Calculated properties

Fr4Rb3F8 (space group C2/m) by r²SCAN -> F 2p PDOS at E_F (states/eV/F atom) 0.99
LaRu2P2 (space group No. 139) by r²SCAN -> La 5d PDOS at E_F (states/eV/La atom) 0.82, La 4f PDOS at E_F (states/eV/La atom) 0.13, Ru 4d PDOS at E_F (states/eV/Ru atom) 0.48, P 3p PDOS at E_F (states/eV/P atom) 0.23